| Crystal | Space group | System | Method | Remark | Result |
|---|---|---|---|---|---|
| Hg<sub>4</sub>SSe<sub>2</sub>Te | P2/m | - | SCAN | doubtful | electronic DOS in a window of about ±0.2 eV centered on the Fermi energy 0.500 states/eV per atom |
| In5Zn | Cmmm | - | GGA-PBEsol | - | electronic DOS in a window of about ±0.2 eV centered on the Fermi energy 0.443 states/eV per atom; direction-averaged Drude plasma frequency 10.23 eV; direction-averaged resistivity scaling figure of merit (ρ<sub>0λ</sub>) 6.977 10⁻¹⁶ Ω m² |
| CdZnPb<sub>2</sub>SbP<sub>3</sub> | P1 | P = 8 GPa | DFT-LDA | - | electronic DOS in a window of about ±0.2 eV centered on the Fermi energy 0.046 states/eV per atom |
| Ag4Pd4Ge | I4/mmm | - | r2SCAN+rVV10 | - | electronic DOS in a window of about ±0.2 eV centered on the Fermi energy 0.379 states/eV per atom |
| Ti<sub>3</sub>In | Pm-3n | - | PBEsol+SOC | - | electronic DOS in a window of about ±0.2 eV centered on the Fermi energy 1.339 states/eV per atom |
| Y<sub>2</sub>ZnPt<sub>3</sub> | R-3m | lattice fixed to that of Y<sub>2</sub>ZnNi<sub>3</sub> | HISS | - | electronic DOS in a window of about ±0.2 eV centered on the Fermi energy 0.319 states/eV per atom |
| HfNb4 | C2/m | - | r2SCAN+SOC | - | electronic DOS in a window of about ±0.2 eV centered on the Fermi energy 1.373 states/eV per atom |
| Y<sub>2</sub>Ni<sub>2</sub>Ga | Immm | -1.5% biaxial strain parallel to (001) | DFT-LDA | - | electronic DOS in a window of about ±0.2 eV centered on the Fermi energy 0.737 states/eV per atom; strain energy 4.159 meV per atom; mean in-plane stress σ<sub>∥</sub> (positive = tensile) -2.416 GPa |